Simulation summary

compound	space group	system	functional	result
rhombohedral Na3P7	#161	-	r2SCAN+rVV10	V/N 23.1 Å³/atom
monoclinic Ba2Au15As2	#12	ISPIN = 1	r2SCAN	ΔHf -0.26 eV per atom